Computed values

α-cristobalite SiO2(101) with a single-silanol density of 4.9 nm⁻², band of the Si-O stretch of OH bonded to Si (mixed with the motion of the slab's own bonds; bend of OH bonded to Si; the higher in wavenumber of 2 such; 4 modes per cell) at the reacting site before the step Ga-O-H* + HfCl4 → Ga-O-HfCl3* + HCl (earlier: GaMe3 binds at O-H and loses Me as CH4, then H2O replaces the grafted group's Me with OH, releasing CH4 (twice)), 1.6 nm² per periodic cell
functional: rev-vdW-DF2
remark: such values missed their lab check in r2SCAN+rVV10
intensity-weighted mean harmonic frequency: 951 cm⁻¹

bare Si(100), with buckled dimers (p(2×2)), band of the Si-Cl stretch of Cl bonded to Si (one mode per cell) at the reacting site before the step HfCl3* → HfCl2* + Cl* (earlier: HfCl4 dissociates at its bond to Cl), 1.2 nm² cell
functional: r2SCAN+rVV10
harmonic vibrational frequency: 528 cm⁻¹

amorphous Si3N4 with 4.3 NH2/nm² and 4.3 NH/nm², band of the Si-N stretch of NH bonded to Hf and two Si (one mode per cell) at the reacting site after the step N-H* + Hf(NMe2)4 → N-Hf(NMe2)3* + HNMe2, 1.2 nm² per periodic cell
functional: PBEsol
remark: such values missed their lab check in r2SCAN+rVV10; one small patch, and a learned potential made the glass; the product may have lower forms
harmonic vibrational frequency: 774 cm⁻¹

HfO2(-111) (monoclinic, hydroxylated, terminal OH 2.3/nm², bridging OH 2.3/nm²), band of the rock of CH2 bonded to two C (mixed with the rock of CH3 bonded to C; one mode per cell) at the reacting site after the step O-H* + Ru(EtCp)(dmpd) → O-Ru(EtCp)* + Hdmpd (dmpd = 2,4-dimethylpentadienyl), 1.3 nm² per periodic cell
functional: r2SCAN+rVV10
remark: such values missed their lab check in r2SCAN+rVV10; the product may have lower forms
harmonic vibrational frequency: 790 cm⁻¹
vibrational wavenumber in the harmonic approximation with hydrogen exchanged for deuterium: 614 cm⁻¹

Ge(110) surface with all other sites capped by H, band of the Ge-H stretch of GeH bonded to three Ge (one mode per cell) beside the reacting site before the step SiH2Cl2(g) → SiHCl2* + H* (at two bonded surface atoms (bare Ge and bare Ge)), 1.4 nm² per periodic cell
functional: rev-vdW-DF2
harmonic vibrational frequency: 1924 cm⁻¹

bare ruthenium (0001) substrate, band of the bend of SiH bonded to three Ru (mixed with the wag of H bonded to Ru and Si; antisymmetric stretch of H bonded to Ru and Si; the 3rd highest in wavenumber of 3 such; one mode per cell) at the reacting site before the step Cl* + SiH3* → SiH3Cl (earlier: SiH3Cl dissociates at its bond to Cl), 1.0 nm² per periodic cell
functional: PBEsol
remark: such values missed their lab check in r2SCAN+rVV10
harmonic vibrational frequency: 491 cm⁻¹

bare molybdenum (110) substrate, band of the C-H stretch of CH3 bonded to two Mo and Pt (the 2nd highest in wavenumber of 3 such; one mode per cell) at the reacting site after the step Pt(MeCp)Me3 → Pt(MeCp)Me2* + Me*, 1.1 nm² per periodic cell
functional: rev-vdW-DF2
remark: such values missed their lab check in r2SCAN+rVV10; other bonds also changed, which the equation doesn't show; the product may have lower forms
harmonic vibrational frequency: 2831 cm⁻¹

amorphous InGaZnO4 surface with 6.9 OH groups per nm², band of the O-H stretch of OH bonded to two Zn (one mode per cell) at the reacting site before the step O-H* + TiCl4 → O-TiCl3* + HCl, 1.2 nm² per periodic cell
functional: rev-vdW-DF2
remark: such values missed their lab check in r2SCAN+rVV10; one small patch, and a learned potential made the glass
harmonic vibrational frequency: 3506 cm⁻¹